{"formula": "ScTi2Mn", "sg": "P4/nmm", "xc": "r²SCAN", "formation energy per atom [eV atom⁻¹]": -0.06}
{"formula": "(112) tetragonal MgY2S4 surface", "sg": "I-4m2", "xc": "r²SCAN+rVV10", "surface energy γ [J/m²]": 0.88}
{"formula": "KSr2Ti2OsO9", "sg": "P-3m1", "xc": "r²SCAN+U", "ρ [g/cm³]": 5.94, "E_compound − E_competing phases [meV/atom]": 6}
{"formula": "monoclinic Cu2Ni3W", "sg": "C2/m", "xc": "r²SCAN", "cell volume per atom [Å³/atom]": 11.6}
{"formula": "(103) tetragonal TiLaN2 surface", "sg": "P4/nmm", "xc": "r²SCAN", "surface energy γ [J/m²]": 1.23}
{"formula": "rhombohedral W2Fe2O9", "sg": "R-3c", "xc": "r²SCAN+U", "calculated minimum direct band gap [eV]": 2.18}
{"formula": "orthorhombic CoP", "sg": "Pnma", "xc": "linear response in PBEsol", "electron-phonon interaction constant λ": 0.29}
{"formula": "rhombohedral SnSrN2", "sg": "R-3m", "xc": "r²SCAN+rVV10", "modulus of elasticity in shear [GPa]": 83, "Young's modulus [GPa]": 209}
{"formula": "monoclinic Al3FeRb2", "sg": "C2/m", "xc": "r²SCAN", "formation energy per atom [eV atom⁻¹]": -0.06}
{"formula": "monoclinic CoAg4S3", "sg": "P21/c", "xc": "r²SCAN+rVV10", "cell volume per atom [Å³/atom]": 17.3}
{"formula": "Si2CO6", "sg": "R-3", "xc": "r²SCAN+rVV10", "cell volume per atom [Å³/atom]": 14.6}
{"formula": "tetragonal AlIrMn2", "sg": "P4/mmm", "xc": "r²SCAN", "formation energy per atom [eV atom⁻¹]": -0.54}
{"formula": "Sn2VO3(BO3)", "sg": "P21/c", "xc": "r²SCAN+rVV10", "magnetic moment [Bohr magnetons per atom]": 0.00}
{"formula": "hexagonal NaSiBO4", "sg": "P63", "xc": "r²SCAN", "ρ [g/cm³]": 2.92, "E_compound − E_competing phases [meV/atom]": 9, "cohesion energy [eV atom⁻¹]": 6.05}
{"formula": "(01-12) trigonal Hf3C2N surface", "sg": "P-3m1", "xc": "r²SCAN", "surface energy γ [J/m²]": 1.80}
{"formula": "Ti5W3In2", "sg": "Pmmm", "xc": "r²SCAN", "magnetic moment [Bohr magnetons per atom]": 0.00}
{"formula": "monoclinic NiTa2O4Se2", "sg": "C2/m", "xc": "r²SCAN+rVV10", "max. atomic moment [Bohr magnetons]": 0.40, "magnetization [T]": 0.00, "unsigned degree of spin polarisation at E_F [%]": 16}
{"formula": "orthorhombic ordered Sc0.4Ga0.6N", "sg": "Pmn21", "xc": "r²SCAN", "formation energy per atom [eV atom⁻¹]": -1.04}
{"formula": "monoclinic V2IrO7", "sg": "C2/c", "xc": "HSE06+D3", "ρ [g/cm³]": 6.73}
{"formula": "tetragonal Tc4RbO8", "sg": "I4/m", "xc": "r²SCAN", "magnetic moment [Bohr magnetons per atom]": 0.00}
{"formula": "cubic Ni2GeO4", "sg": "Fd-3m", "xc": "r²SCAN", "calculated energy gap [eV]": 2.36}
{"formula": "monoclinic CuSrS2O6", "sg": "P21/m", "xc": "r²SCAN", "magnetic moment [Bohr magnetons per atom]": 0.00}
{"formula": "Hf3Ti4Fe16In", "sg": "P-43m", "xc": "r²SCAN", "cell volume per atom [Å³/atom]": 13.9}
{"formula": "trigonal ordered Na0.5Li1.5SrS2", "sg": "P3m1", "xc": "HSE06", "calculated energy gap [eV]": 4.20}